Calculations on a (001) slab of Pt2CuIn in P4/mmm, tetragonal (a half layer of CuIn termination above 2 Pt) with r2SCAN yield a direction-averaged surface stress (tensile positive) of 1.4 N/m.

Calculations on the complex formed by a calcium substitutional on zirconium and a calcium substitutional on zirconium in m-zirconium dioxide with r2SCAN yield an E_rel (lowest found at r = 4.56 Å, q = -4, zero at the nearest pair) of -0.19 eV.

With HSE06 on a learned potential's paths, we obtain for La migration by the vacancy mechanism in G-La2Si2O7 in P21/c (charge: 3, path: the easiest) an E_m of 2.11 eV.

With r²SCAN with HSE06 band edges, we obtain for a magnesium substitutional on samarium in RbSmMo2O8 in Pbcn, orthorhombic (at the allowed chemical potentials that minimize its formation energy) a defect formation energy E^f for a mid-gap Fermi level of 0.77 eV.